Calculated properties

With r2SCAN+SOC, we obtain for the (11-20) surface of La2Au6Al in P-3m1 (12.5 Å film) (remark: doubtful: it includes the strain energy of another functional's geometry) a surface energy of 0.94 J/m².

Calculations on a neutral v_{Ca} center in Ca2LuSbO6 in R-3 (40-atom cell) with AM05 yield a net spin moment of the cell of 2 μB and a largest spin moment on one atom of 0.202 μB.

With r2SCAN+D4, we obtain for a neutral v_{Au} center (site 5 of 5) in Au5In6Sb4 in P1 (30-atom cell, from the pure elements) a formation energy of 0.98 eV.

With HSEsol+SOC, we obtain for a (100) film of SrAg5In (about 7 Å thick, with Li for the outermost Ag) a work function of 2.83 eV.

Calculations on Zr2AuC in P63/mmc with DFT (r2SCAN) yield a lattice constant a of 3.347 Å and a lattice constant c of 14.01 Å.

With EV93, we obtain for the (001) surface of NiTi2O5 in Cmcm (4.9 Å film) an ionization energy of 4.29 eV.

Calculations on NbNi8 in I4/mmm with DFT (PBEsol) yield an elastic constant C13 of 195.0 GPa, an elastic constant C33 of 306.1 GPa, an elastic constant C44 of 133.2 GPa, a largest spin moment on one atom of 0.146 μB, a Poisson's ratio (Hill average) of 0.322 and a longitudinal speed of sound in a polycrystal of 6.149 km/s.

Calculations on Ba2UMnO6 in Fm-3m with DFT (PBEsol) yield a lattice constant a of 8.357 Å. In the lab, it shows a = 8.469 Å ((NH4)3FeF6 type).

With r2SCAN+rVV10, we obtain for Cu4MoW3O14 in P1 a calculated band gap of 0.59 eV.

With OFR2, we obtain for Hf3Ge2 in P4/mbm a density of states within about 0.4 eV of the Fermi level of 0.649 states/eV per atom.

With r2SCAN+D3(BJ), we obtain for Al2B3As3Sb2 in Imm2 a density of states within about 0.2 eV of the Fermi level of 0.052 states/eV per atom.

With DFT (r2SCAN), we obtain for the (110) surface of Ag2HgGeS2Te2 in Fmm2 (9.0 Å film) (remark: doubtful: the cells may differ in a second way, such as a distortion that only some of them made, so their differences needn't come from the stated change) a surface energy of 0.27 J/m².

Calculations on a neutral Sb_{i} center in Ga5AlAs2Sb4 in Pm (24-atom cell, from the pure elements) with DFT (PBEsol) yield a formation energy of 2.52 eV.

With DFT (r2SCAN), we obtain for a neutral O_{i} center in ScHf6N8 in Fm-3m (30-atom cell, from the pure elements) a formation energy of 0.93 eV.

With DFT (r2SCAN), we obtain for a Re_{Fe} center (next to 8 Fe) in Fe3Si in Fm-3m (1 in 24) a lattice constant a of 5.651 Å, a mean distance from the doped site to its 8 nearest neighbours of 2.507 Å and a change in volume per atom of 1.596 %.

Calculations on LuMoO4Cl in P-1 with hybrid DFT (HSE06) yield a volume of 16.9 Å³ per atom.

Calculations on WV3Se8 in Cm with HSEsol yield a largest spin moment on one atom of 1.367 μB.

With TM, we obtain for a K_{Sr} center (site 3 of 3) in Sr3Sc4O9 in R3 (1 in 6) (remark: doubtful: it includes the strain energy of another functional's geometry) a substitution energy of 4.12 eV.

Calculations on the (101) surface of HgS in P42/mnm (14.4 Å film) with DFT (LDA) yield an ionization energy of 5.94 eV. As measured, HgS (phase not stated) has an ionisation energy of 5.9 eV (photoelectric threshold).

Calculations on the (110) surface of Sr2Ca in I4/mmm (5.8 Å film) with DFT (r2SCAN) yield a surface energy of 0.39 J/m².

Calculations on a neutral v_{Ir} center in Sc3Ir3Ge2Si in P31m (27-atom cell, from the pure elements) with rMS-RPBEl (remark: doubtful: it includes the strain energy of another functional's geometry) yield a formation energy of 2.76 eV.

With hybrid DFT (HSE06), we obtain for a Si_{B} center in RaB2PbO6 in R-3 (1 in 8) a calculated widest gap near the Fermi level of 2.247 eV, a calculated gap between filled and empty levels of 1.067 eV, a net spin moment of the cell of 1 μB and a largest spin moment on one atom of 0.187 μB.

Calculations on Bi substituting for As in YZrAs in P4/nmm (1 in 8) with DFT (LDA) yield a density of states within about 0.4 eV of the Fermi level of 0.824 states/eV per atom.

With DFT (LDA), we obtain for a Hg_{Al} center (site 1 of 2) in Ga3Al2BAs6 in P1 (1 in 4) (remark: doubtful: it includes the strain energy of another functional's geometry) a substitution energy of 1.78 eV.

Calculations on the (101) surface of VMo2B2 in P4/mbm (9.6 Å film) with DFT (r2SCAN) yield a mean distance to the nearest neighbour of 2.103 Å, a distance between the film's outermost nuclei of 8.841 Å and a shortest distance between two atoms of 1.771 Å.

Calculations on a neutral Si_{C} center in GeSiC in P-3m1 (24-atom cell, from the pure elements) with vdW-DF-cx (remark: doubtful: it includes the strain energy of another functional's geometry) yield a formation energy of -0.26 eV.

Calculations on the (11-20) surface of Ti4C3Bi in R-3m (7.9 Å film) with DFT (PBEsol) yield a density of states within about 0.2 eV of the Fermi level of 0.653 states/eV per atom.

Calculations on P substituting for S (next to 2 Sn and 1 Ti) in ZrTiSn2S8 in P2/m (1 in 16) with PBEsol+DMFT yield a largest lasting moment of a d shell in the paramagnet of 0.031 μB and a largest instantaneous moment of a d shell of 1.437 μB.

With hybrid DFT (HSE06), we obtain for a Ge_{B} center in SrB2PtO6 in R-3 (7.14% Ge) (remark: doubtful: the run may have ended in a false, metastable or unconverged electronic or spin state) a calculated widest gap near the Fermi level of 3.220 eV and a calculated gap between filled and empty levels of 0.000 eV.

Calculations on Ca4Ru2CoIrSn8 in Cm with optB88-vdW (remark: doubtful: it includes the strain energy of another functional's geometry) yield an energy of mixing from Ca2RuIrSn4 and Ca2RuCoSn4 in the Amm2 structure of -0.157 meV/atom.

Calculations on CsK3Ta3BiO12 in R-3m with DFT (PBEsol) (remark: doubtful: the cell and its end members may not have kept one structure) yield an energy of mixing from K4Ta3BiO12 and Cs4Ta3BiO12 in the Im-3m structure of 4.319 meV/atom.

With hybrid DFT (HSE06), we obtain for a Zr_{La} center in Ba2LaTaO6 in R-3 (1 in 4) a calculated widest gap near the Fermi level of 4.434 eV and a calculated gap between filled and empty levels of 0.000 eV.